compound  symmetry  system  theory  remark  ionization potential (IP) [eV]
HfZrS<sub>4</sub>  C2/m, No. 12  free-standing 2D crystal, 1L  rev-vdW-DF2  -  6.67
PbCl<sub>2</sub>  -  free-standing 2D crystal  GGA-PBEsol  -  7.43
BiSbSeTe2  R3m  sheet, 2 layers  PBE+D3  doubtful  4.63
beta-Mg<sub>2</sub>P<sub>2</sub>O<sub>7</sub> (110)  C2/m, No. 12  5.0 Å thick film  GGA-PBEsol  -  7.32
HgCd<sub>2</sub>S<sub>2</sub>Se (11-20)  P3m1, No. 156  4.3 Å thick film  GGA-PBE  -  5.78
HfO2  P42/nmc  (100) surface, 3.6 Å film  GGA-PBE  -  6.35
ScGaO<sub>3</sub> (11-20)  R3c, No. 161  5.2 Å thick film  LDA  -  6.78
GeSSe  P3m1, No. 156  free-standing 2D crystal, number of layers: 2  LAK  -  6.15